Calculated properties

r2SCAN meta-GGA predicts that the (01-1) surface of PdAuF5 [P-1] (ending in F over F and PdAuF) has a surface energy γ of 0.37 J/m².